Calculated properties

## g-tricarbon tetranitride [P6̄m2]
r²SCAN+rVV10 with independent particles and HSE06's gap, at 589 nm results
birefringence Δn at 589 nm for a photon energy below the direct gap: 0.769
sub-direct-gap refractive index n(589 nm): 2.19

## Hg₆(B₃O₆)(BO₃) [R3]
r²SCAN with independent particles and HSE06's gap, at 589 nm results
birefringence Δn at 589 nm for a photon energy below the direct gap: 0.172
sub-direct-gap refractive index n(589 nm): 2.16

## K₄SeS [I4₁/amd]
r²SCAN with independent particles and HSE06's gap, at 589 nm results
birefringence Δn at 589 nm for a photon energy below the direct gap: 0.000
sub-direct-gap refractive index n(589 nm): 1.86

## Li₃Cu₃Nb₂S₈ [I2₁3]
r²SCAN with independent particles and HSE06's gap, at 589 nm results
birefringence Δn at 589 nm for a photon energy below the direct gap: 0.000

## stannous chlorofluoride [P4/nmm]
r²SCAN+rVV10 with independent particles and HSE06's gap, at 589 nm results
birefringence Δn at 589 nm for a photon energy below the direct gap: 0.225
sub-direct-gap refractive index n(589 nm): 2.30

## K₃TaSe₄ [I4̄3m]
r²SCAN with independent particles and HSE06's gap, at 589 nm results
birefringence Δn at 589 nm for a photon energy below the direct gap: 0.000
sub-direct-gap refractive index n(589 nm): 2.28

## MgAsS3 [C2/m]
r²SCAN with independent particles and HSE06's gap, at 589 nm results
birefringence Δn at 589 nm for a photon energy below the direct gap: 0.367
sub-direct-gap refractive index n(589 nm): 2.48

## Li₄Sr₃Ti₂N₆ [C2/m]
r²SCAN with independent particles and HSE06's gap, at 589 nm results
birefringence Δn at 589 nm for a photon energy below the direct gap: 0.161
sub-direct-gap refractive index n(589 nm): 2.42

## NaTi₂(AsO₄)₃ [R3̄c]
r²SCAN with independent particles and HSE06's gap, at 589 nm results
birefringence Δn at 589 nm for a photon energy below the direct gap: 0.001
sub-direct-gap refractive index n(589 nm): 1.88

## AlSnO(BO₃) [Pnma]
r²SCAN with independent particles and HSE06's gap, at 589 nm results
birefringence Δn at 589 nm for a photon energy below the direct gap: 0.215
sub-direct-gap refractive index n(589 nm): 2.06

## Ba3Si2O4Te3 [R3m]
r²SCAN with independent particles and HSE06's gap, at 589 nm results
birefringence Δn at 589 nm for a photon energy below the direct gap: 0.125
sub-direct-gap refractive index n(589 nm): 2.27

## pyrochlore yttrium dititanate [Fd3̄m]
r²SCAN with independent particles and HSE06's gap, at 589 nm results
birefringence Δn at 589 nm for a photon energy below the direct gap: 0.000
sub-direct-gap refractive index n(589 nm): 2.25